Calculated properties

r2SCAN predicts that MgUSr2O6 in Fm-3m has a calculated minimum direct energy gap of 2.437 eV.